Computed values

Within HSE06, an Al interstitial in Zn<sub>3</sub>MgSe<sub>4</sub> [P-43m] (atomically ordered alloy) is found to have a nearest-neighbour Al–Se distance, charge state +3 of 2.40 Å.
4H-SiC (P63mc) with Pb on 2.78% of the C sites (1.3×10²¹ cm⁻³) (periodic array of neutral dopants, site beside 4 Si (hexagonal), at the undoped r2SCAN lattice, site symmetry 3m, no spin-orbit coupling) was studied in r2SCAN (remark: not checked against measurements; another form is close in energy, and other methods may prefer it), where its shift of the lowest split CBM level upon doping equals -0.088 eV, its spectral weight of the lowest level of the split conduction band edge equals 77 %, its E(2nd-lowest split CBM level, doped) − E<sub>CBM</sub>(undoped) equals 0.093 eV and its spectral weight of the second-lowest CBM-derived level equals 12 %.
A freestanding 0.47-nm-thick (110)-oriented thin film of HfSi<sub>2</sub> [Cmcm] (8-atomic-layer slab with two Si-terminated surfaces, each cleaved 0.38 Å above the underlying Si layer) was studied in r2SCAN (remark: not checked against measurements), where its energy ΔE above the bulk crystal at T = 0 K with diamond-phase Si as the reservoir for atoms in excess of stoichiometry equals 0.719 eV/atom and its excess energy per unit nominal surface area at 0 K with diamond-structure silicon as the reference for surplus atoms equals 1.68 J m⁻².
a freestanding (001)-oriented Hf<sub>0.5</sub>Zr<sub>0.5</sub>O<sub>2</sub> thin film 6 cation layers thick, cut from the ferroelectric orthorhombic Pca2_1 phase (c-axis polar, Hf and Zr planes alternating, (1×2) cell, 2 OH⁻ adsorbed at the positive polar face and 2 H⁺ at the negative polar face, 1 Be substituted for Hf and 1 O vacancy in each 53 Å² cell, dopants in the first cation layer of the negative polar face) was studied in r²SCAN+rVV10 (remark: not checked against measurements; includes a lasting rearrangement of the host; sensitive to the arrangement of H), where its vacuum-level offset of the doped film minus that of the undoped film (positively polarized surface relative to negatively polarized surface) equals -0.30 eV.
Within r²SCAN+rVV10//rev-vdW-DF2, SiCl<sub>2</sub>OCH(CH<sub>3</sub>)<sub>2</sub>(ads) → CH<sub>3</sub>CH(CH<sub>3</sub>)O(ads) + SiCl<sub>2</sub>(ads) on C54-TiSi<sub>2</sub>(131), Si/Ti-terminated, Miller indices referred to axes a < b < c (remark: not checked against measurements) is found to have an energy change of the surface reaction, each species adsorbed on its own of -0.74 eV.
Within transition-state theory on r²SCAN+rVV10, the etch step CH2F2(g) → CH2F (on 1 O and 1 Ti) + F (on 1 Ti) (CH2F2 breaking its C-F bond) on bare tetragonal SrTiO3(001), TiO2-ended (1.21 nm² cell) (remark: not checked against measurements) is found to have a common logarithm of the reaction frequency per free site in s⁻¹ at 25 °C, gas supplied at 1 Torr of -10.2, a common logarithm of the reaction frequency per free site in s⁻¹ at 250 °C, gas supplied at 1 Torr of -5.4, a common logarithm of the reaction frequency per free site in s⁻¹ at 600 °C, gas supplied at 1 Torr of -2.6, a log10 of the surface reaction rate constant in s⁻¹ at 25 °C, from the adsorbed state of -9.3, a log10 of the surface reaction rate constant in s⁻¹ at 250 °C, from the adsorbed state of 0.0 and a log10 of the surface reaction rate constant in s⁻¹ at 600 °C, from the adsorbed state of 5.0.
Within rev-vdW-DF2, a bilayer of GaSe-type GaInS2 (S-In-Ga-S from the bottom) on GaSe-type GaInS2 (S-Ga-In-S from the bottom) in AbbA CbbC stacking (sites labeled bottom to top, uppercase for anions and lowercase for cations) (remark: not checked against measurements) is found to have an E − E(AbbA BaaB) of 1.16 meV per unit cell, a distance from the top atomic plane of the lower layer to the bottom atomic plane of the upper layer of 2.984 Å, an interlayer shear mode of rigid layers of 14.9 cm^-1 and an interlayer breathing frequency ω<sub>LB</sub> in the rigid-layer model of 26.9 cm^-1.
Within PBE0-D3(BJ)/SMD//B3LYP-D4, Si–N bond cleavage by aqueous OH⁻ in the silicon nitride cluster model Si(NH<sub>2</sub>)<sub>2</sub>(OH)-NHSiH<sub>3</sub> (2 additional explicit H₂O, etchant at 1 mol L⁻¹, associative reaction path) (remark: this method missed its lab check; ωB97M-V's Si-N barriers are far below those from measured etch rates) is found to have an overall free-energy barrier ΔG‡ (25 °C, largest climb from the reactants or any earlier minimum) of 67.7 kJ/mol and a log₁₀(k<sub>TST</sub>/s⁻¹) per bond (25 °C, [etchant] = 1 M) of 0.9.
A complex of a substitutional vanadium impurity at the Si site and a C vacancy in 4H-SiC (C(h) and Si(h) sites, M = 2 μB (q = +1) and 1 μB (q = 0)) was studied in HISS + one-dimensional multiphonon theory with HSE06 coupling (remark: the spin is unsure; such values missed their lab check badly, and real capture can be far faster), where its hole trapping cross-section at 300 K, direct multiphonon mechanism, trap charge 0 before capture equals 5.6e-21 cm².
the aqueous oxidation of the Si-Si bond of SiH(OH)-Si on an edge of a ten-atom cage cut from silicon and capped with H, as on a (100) face (a cluster model of silicon) by ClO⁻ (3 further explicit waters, etchant at 1 mol/L, multistep oxidation) was studied in LC-ωPBE-D3(BJ)/SMD//B3LYP-D4 (remark: this method missed its lab check; the change with temperature is unreliable; only the oxidant's O transfer was searched, and its Cl transfer may be much faster), where its log₁₀(k<sub>TST</sub>/s⁻¹) per bond (80 °C, [etchant] = 1 M) equals 2.5.
A substitutional C impurity at the La site in hexagonal La<sub>2</sub>O<sub>3</sub> (total spin moment of 1 μB in the -2 charge state and 2 μB in the -3 charge state, with a metastable structure in the -2 charge state) was studied in r2SCAN (remark: one charge is never the lowest (negative U); the same atoms are lower as another defect), where its configuration-coordinate difference ΔQ between the q = -2 and q = -3 equilibrium geometries equals 4.66 amu^½ Å and its maximum atomic displacement between charge states -2 and -3 equals 0.57 Å.
Within HSE06-D3(BJ)//r²SCAN+rVV10, the reaction O-H* + SiCl4 + MeNH2 → O-SiCl3* + MeNH2·HCl (first ligand exchange) on α-cristobalite SiO2(101) with 4.9 single silanols per nm² (1.63 nm² cell) is found to have a calculated thin-slab band gap with surface states for the starting surface of 7.75 eV, a top of the slab's occupied states referenced to vacuum before the step of -9.19 eV, a slab ε<sub>LUMO</sub> referenced to the vacuum level (before reaction) of -1.44 eV, a calculated HOMO–LUMO gap of the thin slab after reaction (including surface states, any gaseous by-product removed) of 7.53 eV, an E<sub>HOMO</sub> (slab, vs. vacuum, after reaction, any gas product removed) of -8.99 eV and a vacuum-referenced LUMO level of the slab after the step and desorption of any gaseous product of -1.46 eV.
Within r2SCAN, Zn at the Σ5 (001) twist grain boundary in fcc Ir (solute swapped for an Ir atom 1.2 Å from the plane of the boundary, one per 0.74 nm² of boundary area) (remark: this method missed its lab check) is found to have an E<sub>seg</sub> relative to a substitutional site in bulk Ir (negative if bound) of -0.30 eV.
Within G0W0@ωB97X-D3(BJ)//ωB97X-D3(BJ), gaseous Si(OEt)3 (name: triethoxosilicon) (remark: not checked against measurements) is found to have an ionisation energy of occupied level 13, counted from the highest, degenerate levels grouped of 16.3 eV, an ionisation energy of occupied level 14, counted from the highest, degenerate levels grouped of 16.7 eV, an ionisation energy of occupied level 15, counted from the highest, degenerate levels grouped of 16.8 eV, an ionisation energy of occupied level 16, counted from the highest, degenerate levels grouped of 17.9 eV, an ionisation energy of occupied level 17, counted from the highest, degenerate levels grouped of 20.5 eV and an ionisation energy of occupied level 18, counted from the highest, degenerate levels grouped of 20.8 eV.
Within HSE06, a complex of a substitutional Cl impurity at the O site and a substitutional Fe impurity at the Ga site in β-Ga<sub>2</sub>O<sub>3</sub> [C2/m] (charge +1, spin 5/2, on the O site with 3 Ga at a mean 1.91 Å and the Ga site with 6 O at a mean 2.00 Å, about C1 symmetry, nucleus: Fe with 5 O at 1.93 to 2.13 Å and 1 Cl at 2.40 Å, part of the defect and with the most spin) (remark: transition-metal guests' couplings missed their lab check; the orbital term is left out, and may be large) is found to have a smallest-magnitude eigenvalue of the iron-57 hyperfine A-tensor of -20.2 MHz, an intermediate-magnitude eigenvalue of the iron-57 hyperfine A-tensor of -20.4 MHz, a principal ⁵⁷Fe hyperfine coupling constant of largest magnitude of -20.5 MHz and a core-electron contribution to the iron-57 contact hyperfine constant of -29.6 MHz.
ZrN [Fm-3m] (sheared along [1-10] on (110) with all other stress components relaxed to a constant 2 GPa hydrostatic tension, stress and strain in excess of their hydrostatic values) was studied in r2SCAN (remark: past the first instability in r2SCAN), where its frequency of the softest non-translational phonon mode in a small supercell under 14% shear strain (negative values denote imaginary modes) equals -3.97 THz and its frequency of the softest non-translational phonon mode in a small supercell under 17.5% shear strain (negative values denote imaginary modes) equals -7.17 THz.
Within DD-RSH-CAM, a Cl interstitial in CaF<sub>2</sub> [Fm-3m] (remark: the guest may have taken a host atom's site) is found to have a nearest-neighbour Cl–F distance, charge state +3 of 1.73 Å.
A freestanding 1.14-nm-thick (110)-oriented thin film of Cu [Fm-3m] (slab of 9 atomic layers, ordered F adlayer (5.5 atoms/nm²) on the top surface) was studied in RPBE on rescaled r²SCAN geometries (remark: this method missed its lab check on elements' work functions), where its (Φ<sub>top</sub> + Φ<sub>bottom</sub>)/2 equals 5.22 eV.
Within rev-vdW-DF2, the reaction Rh(MeCp)(chd)* → Rh(chd)* + (MeCp)* on Rh(211) precovered with 7.9 NH per nm² (1.78 nm² cell, chd: 1,3-cyclohexadiene) (remark: this method missed its lab check on clean surfaces' barriers; getting through the layer probably has a higher barrier) is found to have an intrinsic activation energy of the surface step, from the adsorbed reactant of 0.77 eV and a transition-state energy relative to the gas-phase reactant of -0.23 eV.
Within transition-state theory on PBEsol, a single Mo adatom on two layers of pseudomorphic W on Ru(0001) (remark: not checked against measurements; the search for paths was incomplete; probably depends on the cell's size; the added element's arrangement is assumed; the prefactor is assumed, and may be tenfold off) is found to have a hopping rate per path in the easiest direction at 25 °C of 4.8e+09 s⁻¹, a hopping rate per path in the easiest direction at 100 °C of 2.5e+10 s⁻¹, a hopping rate per path in the easiest direction at 250 °C of 1.8e+11 s⁻¹ and a hopping rate per path in the easiest direction at 400 °C of 5.9e+11 s⁻¹.
Within r2SCAN, a complex of an O vacancy and a H interstitial in bixbyite Y<sub>2</sub>O<sub>3</sub> (charge -1, C1 symmetry, local vibrational mode: the highest of 3) is found to have a wave number within the harmonic approximation of 1137 cm^-1 and a harmonic frequency with the defect's H replaced by D of 816 cm^-1.
Within r²SCAN ΔSCF on r²SCAN+rVV10 geometries, an O atom (bonded to H and O, and to Zn of the surface; donating an H bond to O; one of 2 alike) of intact adsorbed H2O2 on hydroxylated wurtzite ZnO(0001) (5.6 bridging OH/nm²) (at a coverage of 0.92/nm²) (remark: the slab has an unscreened polarization field; the slab's own field lowers the top's lines by roughly 0.2 eV against the substrate's; at best metastable, as a reacted form is lower; a bond of the surface opens) is found to have an O 1s core-level shift excluding final-state screening, relative to the same line of the substrate of 1.60 eV.
A Zn atom (bonded to 4 O; 2.50 Å from the defect) at an O vacancy holding two H (charge 0; as two H on metals; the missing O was bonded to 2 Ga and 1 Zn; nearest metals Ga at 1.8 Å, Zn at 2.0 Å, Zn at 3.0 Å, Zn at 3.1 Å and Ga at 3.2 Å) in a-GaZnO (Ga:Zn = 1:1) was studied in r2SCAN (remark: not checked against measurements; a learned potential made the glass; includes a lasting rearrangement of the glass; with the core hole its sign may differ), where its initial-state Zn 1s core-level binding energy shift relative to the Zn average in the defect-free film equals 0.40 eV and its initial-state zinc 1s core-electron binding energy minus that of the same atom without the defect equals 0.34 eV.
A substitutional Y impurity at the Si site in NiSi<sub>2</sub> [Fm-3m] (chemical potentials bounded by the elemental phases or spontaneous vacancy formation, competing compounds not considered) was studied in PBEsol on r²SCAN geometries (remark: not checked against measurements), where its dissolution energy of Y from bulk Y (Ni-rich) equals 0.35 eV and its dissolution energy of Y from bulk Y (Si-rich) equals 1.03 eV.
a single Ti adatom on Al(100) was studied in PBEsol (remark: the same calculation in r2SCAN+rVV10 missed its lab check on barriers; functionals disagree on its spin), where its surface migration energy by the hopping mechanism, easiest direction equals 0.794 eV and its exchange-mechanism migration barrier of the adatom at the surface equals 0.194 eV.
Within r²SCAN-D4//rev-vdW-DF2, solid Ti(hmds)2(NMe2)Cl (molecular crystal, space group P21/c, Z = 8 in the primitive cell, hypothetical structure based on the Zr analogue) (remark: the same calculation in rev-vdW-DF2 missed its lab check on differences between like compounds) is found to have a static sublimation energy without vibrational contributions of 113.9 kJ/mol, an enthalpy of sublimation at 298 K, estimated as the static sublimation energy minus 2RT of 109.0 kJ/mol and a D4 dispersion correction to the static sublimation energy of 83.9 kJ/mol.
Mo<sub>48</sub>Si<sub>12</sub>O<sub>40</sub> as a non-crystalline solid (formed by rapid cooling of the melt) was studied in r²SCAN on PBEsol geometries (remark: its elements have begun to separate, so it may depend on the cell's size; a learned potential made the glass), where its rough fraction of the site-projected N(E<sub>F</sub>) on Mo sites equals 92 %, its rough fraction of the site-projected N(E<sub>F</sub>) on Si sites equals 1 % and its rough fraction of the site-projected N(E<sub>F</sub>) on O sites equals 7 %.
A freestanding 0.22-nm-thick (0001)-oriented thin film of TaSi<sub>2</sub> [P6<sub>2</sub>22] (1-atom-thick layer) was studied in r2SCAN (remark: this method missed its lab check on elements' work functions; the relaxation wasn't fully converged; magnetic here, unlike the bulk, perhaps spuriously; the density wasn't fully converged), where its work function equals 4.14 eV.
Within r²SCAN+rVV10, GaSe multilayer (N = 4) with stacking sequence (AbbA)(BccB)(AbbA)(BaaB) (sites labeled bottom to top, uppercase for anions and lowercase for cations) is found to have an interplanar spacing across the van der Waals gap between layers 1 and 2 from the bottom of 3.308 Å, an interplanar spacing across the van der Waals gap between layers 2 and 3 from the bottom of 3.301 Å and an interplanar spacing across the van der Waals gap between layers 3 and 4 from the bottom of 3.331 Å.
Within r2SCAN, an O atom (bonded to 2 In and 2 Zn; 2.62 Å from the defect) at an O vacancy holding one H (charge -1; as H on metal; the missing O was bonded to 1 In, 2 Ga and 1 Zn; nearest metals Ga at 1.8 Å, In at 1.9 Å, Ga at 2.3 Å, Zn at 2.3 Å and Ga at 3.5 Å) in amorphous oxide with a metal composition of In:Ga:Zn = 3:2:1 (remark: such values missed their lab check; a learned potential made the glass; metals trap two of the electrons, and in HSE06 such forms are almost never as stable as charge +1) is found to have a ¹⁷O NMR quadrupolar coupling parameter C_Q of 2.79 MHz and a quadrupole asymmetry parameter η of 0.71.
A substitutional Ni impurity at the Si site in sinoite (Si<sub>2</sub>N<sub>2</sub>O) (charge +1, spin 5/2, about C1 symmetry, nucleus: O with 1 Si at 1.61 Å and 1 Ni at 1.75 Å, 1.75 Å from the atom with the most spin) was studied in DD-PBE0 on HSE06 geometries, where its ¹⁷O isotropic hyperfine coupling constant equals -14.5 MHz, its ¹⁷O dipolar hyperfine coupling T (A∥ = a<sub>iso</sub> + 2T) equals -2.70 MHz, its quadrupolar coupling constant χ of oxygen-17 equals -3.56 MHz and its site spin magnetisation (Voronoi-cell integration) equals 0.231 electrons.
The band of the W-F stretch of F bonded to Hf and W (mixed with the Hf-F stretch of F bonded to Hf and W; skeletal bend at W bonded to five F and two O; one mode per cell) at the reacting site after the step O-H* + WF6 → O-WF5* + HF on OH-covered monoclinic HfO<sub>2</sub>(-111) (2.3 terminal OH nm⁻², 2.3 bridging OH nm⁻²) (1.3 nm² surface cell) was studied in r²SCAN+rVV10 (remark: such values missed their lab check in r2SCAN+rVV10; other bonds also changed, which the equation doesn't show; the product may have lower forms), where its wave number (harmonic) equals 403 cm^-1 and its harmonic vibrational frequency upon H-to-D isotopic substitution equals 402 cm^-1.